Calculated properties

lead disulfide (PbS2) (Pa-3, cubic) was studied in OFR2 (remark: doubtful: it includes the strain energy of another functional's geometry), where its E_form equals -0.39 eV per atom.
Cu2CaBaSi2 (P-3m1, trigonal) was studied in DFT-r2SCAN, where its D(E) averaged from about 0.4 eV below to about 0.4 eV above E_F equals 0.557 states/eV per atom.
the (100) orthorhombic CuSrO2 surface (8.9 Å film) was studied in DFT-r2SCAN, where its avg. NN distance r_NN equals 2.010 Å, its distance between the top and bottom atomic planes of the slab equals 7.438 Å and its separation of the closest pair of atoms equals 1.865 Å.
Pt2Y3Si3 (Cmcm, orthorhombic) was studied in MACE-MPA-0 (machine-learned potential), where its lowest q = 0 optical phonon frequency ν_opt (minus sign if imaginary) equals 48.04 cm⁻¹.
the (110) Sn2MgSb2 surface (Cmc2_1, orthorhombic) (9.1 Å film) was studied in r²SCAN+SOC, where its ionization potential (IP) equals 4.16 eV.
Within DFT-HSE06, TlNaS3 (Cm, monoclinic) is found to have a calculated largest energy gap near the Fermi level of 1.941 eV and a calculated E_gap (HOMO-LUMO) of 1.941 eV.
A neutral Ti-on-Sc antisite (Ti_Sc) in VTi2ScO6 (R3, rhombohedral) (40-atom cell) was studied in DFT-HSE06 (remark: doubtful), where its total spin magnetic moment of the cell equals 7 μB and its highest spin magnetic moment among all atomic sites equals 2.467 μB.
Within BEEF-vdW, In substituting for Al (In_Al) in Al2Co3Mo3 (R32, rhombohedral) (1 in 8) is found to have a D(E) averaged from about 0.4 eV below to about 0.4 eV above E_F of 0.923 states/eV per atom.
Within r²SCAN+D3(BJ)-ATM, Ge substituting for As (Ge_As) in Ca2Ba2As2O (I4/mmm, tetragonal) (1 in 10) is found to have a total spin magnetic moment of the cell of 1 μB and a highest spin magnetic moment among all atomic sites of 0.431 μB.
Within DFT-PBEsol, Cu2Ba2O3 (C2/m, monoclinic) is found to have a bulk modulus B_0 of 52 GPa.
Within PBEsol+DMFT, the (110) Al2Ni2PtRu surface (P4mm, tetragonal) (3.9 Å film) is found to have a largest paramagnetic-state d-shell local moment at long times of 0.318 μB, a largest instantaneous d-shell moment m_inst of 1.555 μB and a quasiparticle mass enhancement 1/Z of 1.299.
Within DFT-r2SCAN, Mn substituting for Cu (Mn_Cu) (site 1 of 3) in Cu3AgCo3 (P6_3mc, hexagonal) (16.7% Mn) is found to have a D(E) averaged from about 0.4 eV below to about 0.4 eV above E_F of 0.499 states/eV per atom, a spin polarisation near the Fermi level of -45.18 %, a total spin magnetic moment of the cell of 14.36 μB and a highest spin magnetic moment among all atomic sites of 3.384 μB.
Within DFT-HSE06, the (010) AuLa4Br5 surface (C2/m, monoclinic) (8.1 Å film) is found to have a vacuum work function of 2.88 eV.
the (100) Zn3CdMgTe5 surface (Imm2, orthorhombic) (8.8 Å film) was studied in HSEsol, where its calculated min. direct gap equals 2.532 eV.
Within r²SCAN+rVV10, Ga substituting for Pt (Ga_Pt) (next to 2 Co, 4 Fe, 2 Ni and 4 Pt) in Ni5Pt5Co2Fe4 (Amm2, orthorhombic) (1 in 10) (remark: doubtful: it includes the strain energy of another functional's geometry) is found to have a substitutional energy of -0.36 eV.
Within MACE-MPA-0 (machine-learned potential), Al3Ga2P5 (Cm, monoclinic) is found to have a volume per atom of 20.8 Å³/atom.
Lu substituting for Ti (Lu_Ti) in tetragonal strontium titanium oxide (1 in 8) was studied in MACE-MPA-0 (machine-learned potential), where its substitutional energy equals 1.01 eV.
The (010) surface of Au2SnBi2 (P21/m) (8.6 Å film) was studied in DFT-r2SCAN (remark: doubtful), where its D(E) averaged from about 0.2 eV below to about 0.2 eV above E_F equals 0.347 states/eV per atom.
Pb substituting for Tl (6-fold site) in Nb2Tl5S4Cl9 (Immm) (1 in 10) was studied in SevenNet-l3i5 (machine-learned potential), where its substitutional energy equals -0.14 eV.
A neutral vanadium-on-Ru antisite in RuV7 (Im-3m, cubic) (32-atom cell) was studied in optB88-vdW, where its D(E) averaged from about 0.4 eV below to about 0.4 eV above E_F equals 1.395 states/eV per atom.
Within r²SCAN+D3(BJ), Ti6VSb2 (P-62m) is found to have a D(E) averaged from about 0.4 eV below to about 0.4 eV above E_F of 0.931 states/eV per atom.
In substituting for Ga (In_Ga) (next to 2 As, 1 P and 1 Sb) in Ga6PAs3Sb2 (C2, monoclinic) (1 in 24) was studied in DFT-r2SCAN, where its lattice constant a equals 5.805 Å, its length of lattice vector b equals 17.40 Å, its c equals 5.803 Å, its ⟨d⟩ from the doped site to its 4 NNs equals 2.639 Å and its volume change per atom equals 0.939 %.
A neutral In monovacancy (V_In) in BiIn2Ni6Sb (P-6m2, hexagonal) (30-atom cell, from the pure elements) was studied in DFT (LDA) (remark: doubtful: it includes the strain energy of another functional's geometry), where its E_f equals 3.17 eV.
Within DFT-PBEsol, the (110) PtCo4 surface (I4/m, tetragonal) (8.0 Å film) is found to have a vacuum work function of 4.31 eV.